First-principles data

Formula  System  Theory  Remark  Distance between the attacked Na and the leaving O [Å]  Distance of the molecule's nitrogen atom from the attacked sodium atom [Å]  N(molecule)–H(transferred) distance [Å]  Internuclear distance r from the migrating H to the leaving-group O [Å]
Na₂Si₂O₅ glass  reaction Na-O + NH3 → Na-NH2 + H-O of one molecule with one Na-O bond, one representative 2.28 Å Na–O bond, attacked Na bonded to 5 O, leaving O bonded to 1 Si and 3 Na at 86°, 99° and 134° to the bond, molecule beside it, before reaction  r²SCAN+rVV10  a learned potential made the glass; other bonds change too  2.34  3.42  1.03  1.83